## PbSi2CGe2 (P3m1)
PET-OMAD-S (machine-learned potential) results
volume: 18.2 Å³/atom

## Ti2Ta3C5 (C2/m)
PET-MAD-S 1.6 (machine-learned potential) results
volume: 10.7 Å³/atom